When CH₃C(N)(O)N adsorbed on the Cu(111) surface is calculated with rev-vdW-DF2, the total net Bader charge summed over the adsorbate atoms is -1.87 e, the ΔΦ upon adsorption (1 adsorbate per 0.9 nm²) is 0.01 eV and the highest harmonic wavenumber of the adsorbate is 3045 cm⁻¹. We ran rev-vdW-DF2 on TiF2 adsorbed on Si/Ti-terminated C54-TiSi2(131) (axes a < b < c) and found that its total net Bader charge summed over the adsorbate atoms is -0.05 e, its ΔΦ upon adsorption (1 adsorbate per 1.11 nm²) is -0.05 eV and its highest harmonic wavenumber of the adsorbate is 500 cm⁻¹. When SiC on tetragonal MoSi$_2$(112) with Si termination is calculated with rev-vdW-DF2 (remark: the surface itself rearranges), the total net Bader charge summed over the adsorbate atoms is -1.57 e, the ΔΦ upon adsorption (1 adsorbate per 1.24 nm²) is 0.18 eV and the highest harmonic wavenumber of the adsorbate is 787 cm⁻¹. When atomic O adsorbed on Rh(111) precovered with 4.0 Cl per nm² (1.01 nm² cell) is calculated with rev-vdW-DF2, the total net Bader charge summed over the adsorbate atoms is -0.73 e, the change in work function due to adsorption is 0.25 eV and the highest harmonic wavenumber of the adsorbate is 499 cm⁻¹. When Si$_2$H$_6$-adsorbed hydroxylated m-HfO$_2$ ($\bar{1}$11) surface, 2.3 bridging and 2.3 terminal OH groups/nm² (molecular adsorption, coverage 0.76 nm⁻²) is calculated with r²SCAN+rVV10 (remark: some Bader basins are ill defined), the q$_{ads}$ (Bader, net) is 0.19 e. We ran rev-vdW-DF2 on Ru(10$\bar{1}$5) with adsorbed CH$_3$CHC and found that its total net Bader charge summed over the adsorbate atoms is -0.63 e, its ΔΦ upon adsorption (1 adsorbate per 1.35 nm²) is -0.36 eV and its highest harmonic wavenumber of the adsorbate is 3039 cm⁻¹. We ran rev-vdW-DF2 on ring-closed C(CH$_2$CH$_3$)(SiH)CHCHCHCH adsorbed on the silicon-terminated (111) face of NiSi$_2$ and found that its total net Bader charge summed over the adsorbate atoms is -0.86 e, its ΔΦ upon adsorption (1 adsorbate per 1.15 nm²) is -0.54 eV and its highest harmonic wavenumber of the adsorbate is 3089 cm⁻¹. We ran rev-vdW-DF2 on CH$_2$C(CH)NC(CH$_3$)NC(CH$_2$)CH$_2$ on Ni-terminated δ-Ni$_2$Si(100), axes b < a < c and found that its total net Bader charge summed over the adsorbate atoms is -1.33 e, its ΔΦ upon adsorption (1 adsorbate per 1.57 nm²) is -0.79 eV and its highest harmonic wavenumber of the adsorbate is 3128 cm⁻¹. When IrO(chd) adsorbed on Ir(111) (chd: 1,3-cyclohexadiene) is calculated with rev-vdW-DF2, the total net Bader charge summed over the adsorbate atoms is -0.36 e, the ΔΦ upon adsorption (1 adsorbate per 1.03 nm²) is -1.16 eV and the highest harmonic wavenumber of the adsorbate is 3043 cm⁻¹. We ran rev-vdW-DF2 on Ni(PF$_3$)$_4$ on Al/Ni-terminated NiAl(110) with 21.9 preadsorbed Ni atoms per nm² (slab area 1.64 × 10⁻¹⁴ cm² per cell) (remark: the program warned about an electronic state) and found that its total net Bader charge summed over the adsorbate atoms is -0.11 e, its change in work function due to adsorption is -0.11 eV and its highest harmonic wavenumber of the adsorbate is 891 cm⁻¹. When HfF4 adsorbed on bare monoclinic WO3(001) (coverage 0.92 per nm², intact) is calculated with r²SCAN+rVV10 (remark: partly dissociated, with a bond stretched by over 18%), the q$_{ads}$ (Bader, net) is -0.01 e and the adsorption-induced change in vacuum level, ΔE$_{vac}$ is 0.84 eV. We ran r²SCAN+rVV10 on NH adsorbed on bare Mo(110) (coverage 0.89 per nm², intact) and found that its q$_{ads}$ (Bader, net) is -0.98 e, its adsorbate-induced work function change is -0.24 eV and its absolute Hirshfeld spin moment of the adsorbate is 0.00 μB.